Computed values

With r2SCAN+rVV10//rev-vdW-DF2, we obtain for the reaction Mo((CH3)3CN)* + O* → Mo(CH3C(CH2)(CH3)N)* + OH* on Mo(110) (remark: the same calculation in rev-vdW-DF2 missed its lab check; a bond is so stretched that an adsorbate may be little more than its pieces; a ligand is bound by another atom than usual; the barrier may be far too high, as the path may not begin at the reactant's lowest pose) an activation energy Ea (reference: reactants adsorbed separately) of 1.85 eV.
With RPBE//rev-vdW-DF2, we obtain for the reaction RuCl4* + BH2* → RuCl3* + BH2Cl* on Ru(0001) (remark: further bonds break past the saddle) an activation energy Ea (reference: reactants adsorbed separately) of 0.61 eV.
Calculations on the surface reaction CH3CH(ads) + O(ads) → CH2CH(ads) + OH(ads) on Ir(211) with rev-vdW-DF2 (remark: this method missed its lab check) yield an activation energy Ea (reference: reactants adsorbed separately) of 1.64 eV.
With optB88-vdW//rev-vdW-DF2, we obtain for the reaction RhCl(CO)2* + Al* → Rh(CO)2* + AlCl* on Rh(211) (remark: the same calculation in rev-vdW-DF2 missed its lab check; a lower path, on which other bonds change too, may exist) an activation energy Ea (reference: reactants adsorbed separately) of 0.19 eV.